Simulation summary

compound, symmetry, case, functional, remark, result
4H-SiC, "P63mc, #186", "pair made of C-site P and a native C interstitial, 4H polytype, charge -1, C1 symmetry, local vibrational mode: the 2nd highest of 2", RPBE at r²SCAN's lattice, -, mode frequency (harmonic) 1003 cm^-1
Ni2/Mo(110), -, lowest flat-lying form, r²SCAN+rVV10, -, "r_min(Ni-Ni) within the cluster 2.48 angstrom; shortest adsorbate–Mo(surface) distance 2.38 angstrom; net Bader charge of the cluster -0.78 e; cluster net spin magnetic moment from Hirshfeld analysis 0.0 μB; metal–support adhesion energy of the whole cluster, with the free cluster held in its adsorbed shape (positive if bound) 7.50 eV"
GaMe3 adsorbed on amorphous Si3N4 with 4.3 NH2 and 4.3 NH per nm², -, "coverage 0.86 per nm², intact", ωB97M-V//r²SCAN+rVV10, "not checked against measurements; one small patch, and a learned potential made the glass; the surface is metastable, as it has a lower form", binding energy to the surface (negative if bound) -1.26 eV
clean (0001) facet of Ru, -, "reaction RuCpEt(CO)2 → Ru(C5H5)Et(CO)* + CO* (RuCpEt(CO)2 = dicarbonyl(cyclopentadienyl)(ethyl)ruthenium) at a full inhibitor layer of acetic acid (bound by AcOH → C2H3O2* + ½ H2; 7.6 per nm²), less one molecule per cell,, 1.57 nm² cell", rev-vdW-DF2//r²SCAN+rVV10, "not checked against measurements; a structure isn't fully relaxed; from a constrained structure, not a true saddle", "transition-state energy referenced to the reactants at infinite separation 2.29 eV; ΔE‡ (from the adsorbed state) 2.72 eV; ΔETS, inhibited minus uninhibited surface, each at its best site 4.95 eV"
free pair of neutral iodine and xenon atoms, -, "lowest electronic state found, the interaction energy over the bare nuclei's repulsion", scalar-relativistic r²SCAN, not checked against measurements, screening function at r = 2.4 Å 0.000171; screening function at r = 2.6 Å 8.47e-05; screening function at r = 2.8 Å 3.69e-05; screening function at r = 3 Å 1.2e-05; screening function at r = 3.25 Å -1.56e-06; screening function at r = 3.5 Å -5.79e-06
Nb-for-Al substitution in the amorphous Al2O3 layer of an Mo(110)-electrode stack, -, "2.4 Å from the electrode's outer plane at interface 1, at a site bonded to 4 O, 8.9×10¹³ per cm²", DFT (PBEsol), one site in one model; includes another atom's leaving its site, Bader electrons gained by the electrode from the defect 0.36; net Bader charge of the Nb atom 1.93 e
cubic GaP, "F-43m, #216", "Ca_Ga at the ISF on the (111) plane, charge -1", r²SCAN (VASP), not checked against measurements; uncertain by about 0.005 eV from the potential step across the fault, "dopant segregation energy at the site closest to the fault plane, taken from the side of the polar fault with the lower dopant energy, negative values meaning segregation is favored -0.196 eV"
amorphous In-Ga-Zn-O (In:Ga:Zn = 1:1:2), -, "Zn atom (neighbours O at 1.87, 1.88 and 1.91 Å; nearest metal Zn at 2.89 Å; 2.07 Å from the defect) at an O vacancy (charge +1; the missing O was bonded to 1 Ga and 2 Zn; nearest metals Ga at 1.9 Å, Zn at 2.1 Å, Zn at 2.5 Å, Zn at 3.2 Å and Ga at 3.3 Å)", HSE06 on r²SCAN geometries, a learned potential made the glass; this form is never the stable one in HSE06, site-projected s spin magnetisation (PAW sphere) 0.006 electrons; atomic p spin population (PAW sphere) 0.015 electrons; d spin density integrated over the atom's PAW sphere 0.008 electrons
amorphous InGaZnO4 of low density (5.24 g/cm³), -, "O atom (bonded to 1 Ga and 2 Zn; 3.01 Å from the defect) at an O vacancy holding one H (charge -1; as H on metal; the missing O was bonded to 2 Ga and 1 Zn; nearest metals Ga at 1.8 Å, Ga at 1.9 Å, Zn at 2.4 Å, Zn at 3.1 Å and Zn at 3.3 Å)", LAK on r²SCAN geometries, "such values missed their lab check; a learned potential made the glass; metals trap two of the electrons, and in HSE06 such forms are almost never as stable as charge +1", oxygen-17 quadrupolar coupling C_Q 2.61 MHz
"one Mn atom on free-standing pristine monolayer h-BN, at 4% biaxial tension", -, at the transition state for passing through, r²SCAN+rVV10, -, absolute out-of-plane displacement from the sheet mid-plane 0.11 angstrom; Mn Bader charge 0.94 e; site-projected moment of Mn (Hirshfeld scheme) 3.14 μB; N↑ − N↓ 3 μB; shortest Mn–N distance d_min 1.85 angstrom; shortest Mn–B distance d_min 1.90 angstrom
oxygen vacancy near the a-HfO2/a-InGa3Zn2O8 interface, -, "1.0 Å into the amorphous HfO2 from interface 1, total charge 0, reaction: the O vacancy + H2 → 2 H on its cations", HISS, "one path at one site in one model; the H2 is bound to the site; an end point may not be fully relaxed; more than one step, with one saddle converged; not checked against measurements", energy of the transition state with respect to the neutral site plus free H2 0.18 eV
clean Ag(111) single-crystal surface, -, "ordered monolayer of the thiol C18H38S (R-SH → RS* + ½ H2, R = octadecyl), 5.56 molecules per nm², 2 per cell", r²SCAN+rVV10 on rev-vdW-DF2 geometries, not checked against measurements; without the metal adatoms that real thiolates bind, "average reaction energy per adsorbate (uncoated surface and gas as reference, negative = favourable) -2.32 eV"
sinoite (Si2N2O), -, "pair made of a Si monovacancy and H at an interstitial site, charge -2, spin 1/2, about C1 symmetry, nucleus: Si with 1 O at 1.63 Å and 3 N at 1.70 to 1.75 Å, 1.7 Å from the atom with the most spin", DD-PBE0 on HSE06 geometries, -, net unpaired spin inside the atomic Voronoi polyhedron 0.016 electrons
cubic TaC, "Fm-3m, #225", "Ni diffusion via vacancies, on C's site, paired with a vacancy of C, rich limits set by the pure elements or spontaneous vacancies, ignoring other compounds", DFT (r2SCAN), this method missed its lab check; diffusion in real samples may be far faster, "Ea for diffusion, equilibrium cv, Ta-rich 2.66 eV; Ea for diffusion, equilibrium cv, C-rich 3.29 eV"
gaseous Ge(CH2Ph)Cl3⁺, -, "doublet, cation of: (benzyl)trichlorogermane", ωB97X-D3(BJ), -, maximum Cl-Ge-Cl angle 112 °
amorphous indium zinc oxide (2:1 In:Zn) with one O replaced by Cl, -, "at an O site originally bonded to In at 2.11 Å, In at 2.14 Å, In at 2.16 Å, Zn at 2.39 Å", hybrid DFT (HSE06), a learned potential made the glass; not checked against measurements; one site in one model, reaction energy ΔE for V_O (charge 0) + ½Cl2 → filled site (charge +1) with EF at the conduction band minimum (negative if favourable) -2.26 eV; reaction energy ΔE for V_O (charge +2) + ½Cl2 → filled site (charge +1) with EF at the conduction band minimum (negative if favourable) -0.29 eV
the first intermediate in the aqueous cleavage of the Si-Ge bond of Si(OSiH3)(GeH3)2-GeH3 (a cluster model of SiGe under its native oxide) by F⁻, -, "3 further explicit waters, etchant at 1 mol/L, associative path; at this point: adduct", B3LYP-D4/C-PCM, -, Si-Ge bond distance (bond to the leaving group) 2.402 angstrom; new Si–F bond length 1.830 angstrom; angle between the newly bound group and the leaving group at the reaction center 91 °
gas-phase reaction RuCl3 → RuCl2 + Cl, -, -, r²SCAN-D4//PBE0-D3(BJ), not checked against measurements; spin-orbit coupling is treated only roughly, reaction enthalpy for bond cleavage at 298 K 276.1 kJ/mol
N2 adsorbed on Co/Si-terminated CoSi(100), -, -, detailed balance with unit sticking on RPBE//rev-vdW-DF2, the same calculation in rev-vdW-DF2 missed its lab check on binding energies, "desorption rate constant at 200 °C, log10(k/s⁻¹) 9.7; desorption rate constant at 300 °C, log10(k/s⁻¹) 10.7; desorption rate constant at 400 °C, log10(k/s⁻¹) 11.3"
pseudomorphic Co on Fe(110), -, -, RPBE, the same calculation in r2SCAN+rVV10 missed its lab check on wetting, "ΔE per atom for adding monolayer 1 from unstrained bulk metal (< 0 for wetting) -0.13 eV; difference in surface energy between the 1 ML-covered and clean substrate, film atoms referenced to the bulk metal -0.37 J m-2; adsorption energy per atom of the first monolayer, free-atom reference (positive = exothermic) 4.48 eV; ΔE_bury per atom (first ML beneath one substrate layer) 0.03 eV"
tetragonal (P42/nmc) Hf0.5Zr0.5O2 with Y on 3.12% of the cation sites and H on 1.56% of the anion sites, -, "stress-free, one quasi-random Zr16Hf15YO63H cell", DFT (r2SCAN), not checked against measurements, mean optical dielectric constant 4.90
tBuNH2 adsorbed on amorphous SiO2 with 4.1 OH per nm², -, "coverage 0.69 per nm², reacted: C4H12N (with H from the surface, unbound)", HSE06-D3//r²SCAN+rVV10, "the same calculation in r2SCAN+rVV10 missed its lab check; one small patch, and a learned potential made the glass; the surface is metastable, as it has a lower form; other products may be lower", reactive adsorption energy E_ads vs. gas-phase adsorbate (more negative = stronger binding) -1.36 eV
cubic Al3Sc, "Pm-3m, #221", "freestanding (110) thin film (t = 0.72 nm), 5 atomic layers, both faces Al-terminated, with 4.2 N atoms/nm² adsorbed in an ordered layer on the top face, 300 K, current along [1-10]", DFT (r2SCAN), not checked against measurements, ballistic conductance per unit width at E − EF = -0.2 eV 3.06 G₀/nm; ballistic conductance per unit width at E − EF = -0.1 eV 3.64 G₀/nm; ballistic conductance per unit width at E − EF = +0.1 eV 3.57 G₀/nm; ballistic conductance per unit width at E − EF = +0.2 eV 3.27 G₀/nm
adsorbed layer of F atoms on Si-terminated TaSi2(10-12), -, 1.53 nm² cell, RPBE//rev-vdW-DF2, "not checked against measurements; the surface itself rearranges; may be far too high, as forms that rebuild the surface were set aside", "ΔEf per adsorbate at 15.7 nm^-2 vs. F2(g), mean -3.50 eV; ΔEf per adsorbate at 19.6 nm^-2 vs. F2(g), mean -3.43 eV"